Computed values

SnSi2O6 (C2), +0.8% biaxial strain in the (001) plane
functional: PBEsol
lattice parameter a: 9.272 angstrom
lattice parameter b: 4.909 angstrom
unit-cell parameter c: 5.670 angstrom
mass density: 3.487 g/cm³
mean nearest-neighbour distance: 1.663 angstrom
d_min(Si–first shell): 1.624 angstrom

Fe7Nb6 μ phase
functional: PBE
lattice parameter a: 4.867 angstrom
unit-cell parameter c: 26.63 angstrom
mass density: 8.648 g/cm³
mean nearest-neighbour distance: 2.565 angstrom
d_min(Fe–first shell): 2.432 angstrom
longest center-to-vertex distance in the Fe coordination polyhedron: 2.906 angstrom